Simulation summary

- Mo (space group Im-3m), atomic C adsorbate on the (110)-oriented surface, surface: vicinal (5 4 -1) (no reconstruction), step-edge direction: [1-11], terrace width: 11.5 Å, coverage: 1 C per 8.1 Å of step, adsorption site: step, coordination: 2 Mo (step edge) + 1 Mo (terrace): PBEsol (remark: not checked against measurements; on a coarse k-mesh; may be a saddle) site energy referenced to the most favourable position at the step 0.41 eV